Simulation summary

Crystal  Symmetry  System  Theory  Remark  E_surf [J/m^2]
Au2Zn2In(100) surface  P4/mbm  7.8 Å slab  HSE06  doubtful: it includes the strain energy of another functional's geometry  0.70
LaRhNiGa2(100) surface  P4/nmm  8.5 Å slab  HSE06  doubtful: it includes the strain energy of another functional's geometry  1.41
Sc2GeTe(11-20) surface  P6_3/mmc  4.0 Å slab  r²SCAN  -  0.93
CoGaGe  P4/nmm  (100) surface, 3.9 Å film  LDA  doubtful: it includes the strain energy of another functional's geometry  1.66